First-principles data

compound & space group & system & functional & calculated band-gap energy [eV] \\
\hline
Hf$_{2}$SSe$_{2}$Te & Pm & 2D form, 3 layers thick & DFT (LDA) & 0.00 \\
Heusler Ni2MnSn & Fm-3m & (110) surface, 6.3 Å film & DFT (LDA) & 0.00 \\